{"formula": "C4H3CuI2N2", "sg": "P212121, #19", "xc": "r²SCAN+rVV10", "mean electron effective mass [m_e]": 4.70}
{"formula": "Rb3Y2PuSe6", "sg": "C2/m, #12", "xc": "r²SCAN+rVV10", "mean electron effective mass [m_e]": 16.00}
{"formula": "Rb2NbSCl5", "sg": "I4mm, #107", "xc": "r²SCAN+rVV10", "mean electron effective mass [m_e]": 2.00}
{"formula": "Ba2Mg7F18", "sg": "P-1, #2", "xc": "r²SCAN", "mean electron effective mass [m_e]": 0.52}
{"formula": "KMnSb", "sg": "P4/nmm", "xc": "r²SCAN+rVV10", "mean electron effective mass [m_e]": 1.40}
{"formula": "CsZn2(BO3)Cl2", "sg": "R32, #155", "xc": "r²SCAN", "mean electron effective mass [m_e]": 0.50}
{"formula": "BaHoFe4O7", "sg": "P1, #1", "xc": "r²SCAN+U", "mean electron effective mass [m_e]": 7.50}
{"formula": "MnPaCl6", "sg": "P-31m, #162", "xc": "r²SCAN+U+rVV10", "mean electron effective mass [m_e]": 7.10}
{"formula": "TiRuAl2", "sg": "F-43m, #216", "xc": "r²SCAN", "mean electron effective mass [m_e]": 0.50}
{"formula": "C34H35N3O2", "sg": "P1", "xc": "r²SCAN+rVV10", "mean electron effective mass [m_e]": 12.00}
{"formula": "BaPr2Sc2O7", "sg": "P42/mnm, #136", "xc": "r²SCAN", "mean electron effective mass [m_e]": 0.84}
{"formula": "Mg2HfSnN4", "sg": "P2/m, #10", "xc": "r²SCAN", "mean electron effective mass [m_e]": 0.43}